compound	system	method	remark	O–H bond length [Å]	O–Hf bond length [Å]	O–Al bond length to the adsorbate [Å]
hydroxylated m-HfO₂(-111) with 2.3 terminal OH, 2.3 bridging OH and 2.3 H₂O per nm²	surface O atom (bonded to H and Hf, and to Al of the adsorbate; level with the adsorbate-free surface's top heavy atom) beside the adsorbed product of the step O-H* + AlMe3 → O-AlMe2* + CH4, coverage 0.76 per nm²	r2SCAN+rVV10	the product may have lower forms	0.97	2.20	1.81